Simulation summary

NaAgC2 (P4/mmm, No. 123) by HSE06 hybrid DFT → stiffness matrix element C44 3.51 GPa, Poisson's ratio (Voigt–Reuss–Hill average) 0.286
BaSr2Ca4 (P3m1) by PET-MAD-S 1.6 (machine-learned potential) → stiffness matrix element C44 7.93 GPa, Poisson's ratio (Voigt–Reuss–Hill average) 0.241, polycrystalline longitudinal sound velocity 3.212 km/s, transverse sound velocity vt of the polycrystalline aggregate 1.876 km/s, Debye temperature from elastic wave velocities 168.7 K
Nb2RuAl3 (P6_3/mmc, No. 194) by MACE-MPA-0 (machine-learned potential) → stiffness matrix element C44 74.89 GPa, Poisson's ratio (Voigt–Reuss–Hill average) 0.287, polycrystalline longitudinal sound velocity 6.075 km/s, transverse sound velocity vt of the polycrystalline aggregate 3.321 km/s, Debye temperature from elastic wave velocities 438.8 K
Zn3Ga2Ge3N8 (P-4, No. 81) by PET-OMat-S (machine-learned potential) → stiffness matrix element C44 131.4 GPa, Poisson's ratio (Voigt–Reuss–Hill average) 0.251
HfTiCu3 (P4/nmm) by MACE-MPA-0 (machine-learned potential) → stiffness matrix element C44 63.14 GPa, Poisson's ratio (Voigt–Reuss–Hill average) 0.343
Fe7Co5Pd2 (P4/mmm, No. 123) by SevenNet-0 (machine-learned potential) → stiffness matrix element C44 73.09 GPa, Poisson's ratio (Voigt–Reuss–Hill average) 0.347
Ta3Te4 (P63/m) by PET-OMat-S (machine-learned potential) → stiffness matrix element C44 48.96 GPa, highest Gamma-point phonon wavenumber of the calculated cell 202.2 1/cm, Poisson's ratio (Voigt–Reuss–Hill average) 0.271, polycrystalline longitudinal sound velocity 3.339 km/s, transverse sound velocity vt of the polycrystalline aggregate 1.873 km/s, Debye temperature from elastic wave velocities 208.4 K
CoCu8 (I4/mmm) by EAM (force field) → stiffness matrix element C44 79.71 GPa, highest Gamma-point phonon wavenumber of the calculated cell 246.4 1/cm, Poisson's ratio (Voigt–Reuss–Hill average) 0.332, polycrystalline longitudinal sound velocity 4.763 km/s, transverse sound velocity vt of the polycrystalline aggregate 2.391 km/s, Debye temperature from elastic wave velocities 351.1 K
CsK2I3 (I4/mmm, No. 139) by r2SCAN meta-GGA → stiffness matrix element C44 2.97 GPa, Poisson's ratio (Voigt–Reuss–Hill average) 0.289, polycrystalline longitudinal sound velocity 2.353 km/s, transverse sound velocity vt of the polycrystalline aggregate 1.282 km/s, Debye temperature from elastic wave velocities 115.4 K
Hg3ZnTe4 (I-42m, No. 121) by SevenNet-0 (machine-learned potential) → stiffness matrix element C44 14.61 GPa, Poisson's ratio (Voigt–Reuss–Hill average) 0.374, polycrystalline longitudinal sound velocity 2.670 km/s, transverse sound velocity vt of the polycrystalline aggregate 1.198 km/s, Debye temperature from elastic wave velocities 123.1 K
YPd2Zn4 (P42/mnm) by PET-OMat-S (machine-learned potential) → stiffness matrix element C44 18.38 GPa, Poisson's ratio (Voigt–Reuss–Hill average) 0.387, polycrystalline longitudinal sound velocity 4.010 km/s, transverse sound velocity vt of the polycrystalline aggregate 1.721 km/s, Debye temperature from elastic wave velocities 224.2 K
SrAl2Ge2O8 (P-3, No. 147) by rigid-ion Morse (force field) → stiffness matrix element C44 30.64 GPa, Poisson's ratio (Voigt–Reuss–Hill average) 0.299, polycrystalline longitudinal sound velocity 5.919 km/s, transverse sound velocity vt of the polycrystalline aggregate 3.171 km/s, Debye temperature from elastic wave velocities 433.5 K